Simulation summary

Crystal & System & Theory & Remark & Ground-state Bader charge of O [e] & Bader charge on O in the core-hole state, including the charge of the hole [e] & Bader electrons gained by the adsorbate upon core-hole creation (overestimates the charge transfer) \\
\hline
(101) face of alpha-cristobalite SiO$_2$ with 2.4 O-bound trimethylsilyl groups and 2.4 OH groups per square nanometre & O atom (in N2O; bonded to N, and to Si of the surface) of reacted N2O (turned into CH3N2O (with CH3 from the slab, on Si)), adsorbed at an areal density of 0.61/nm² & r²SCAN on r²SCAN+rVV10 geometries & one of several forms of this termination; other products may be lower & -0.99 & -0.57 & 0.35 \\